Calculated properties

rhombohedral K4Y3MnTe8 (R-3m, no. 166) was studied in r2SCAN+rVV10, where its spin polarisation of the current equals 89 %.
Within DFT (r2SCAN), monoclinic TiPt2Zn2 (C2/m, no. 12) is found to have an ε1 at 633 nm of 3.3 and an absorptive part ε2 of the complex permittivity for 633 nm light of 25.
Within DFT (r2SCAN), monoclinic Ag2VO3F (P21/c, no. 14) is found to have an elastic stiffness constant C11 of 92.5 GPa, an elastic stiffness constant C12 of 69.0 GPa, an elastic stiffness constant C13 of 66.0 GPa, an elastic stiffness constant C22 of 119 GPa, an elastic stiffness constant C23 of 72.1 GPa and an elastic stiffness constant C33 of 89.5 GPa.
CaCu4Al8 (I4/mmm) was studied in DFT (r2SCAN), where its average imaginary part of the interband relative permittivity (800–2500 nm) equals 53.